Simulation summary

With r2SCAN+rVV10, we obtain for (1,3-cyclohexadiene)(p-cymene)ruthenium adsorbed on a full inhibitor layer of (dimethylamino)trimethylsilane (bound by SiMe3(NMe2) → SiC5H14N* + ½ H2; 1.9 per nm²), less one molecule per cell, on clean (0001) facet of Ru (simulation cell cross-section 1.57 nm²) a shortest adsorbate–surface C–Ru distance (C of the adsorbate, Ru of the surface) of 2.23 Å, an interatomic distance of the closest molecule–surface ruthenium–ruthenium pair of 2.35 Å, a vertical distance of the precursor's Ru above the undisturbed layer's highest heavy atom of -2.7 Å and a q_Bader of the adsorbed molecule of -0.58 e.